gaseous Si(NMe2)3(OiPr)⁺, doublet, cation of: tris(dimethylamino)(isopropoxy)silane; ωB97X-D3(BJ); maximum N–Si–O valence angle: 120 deg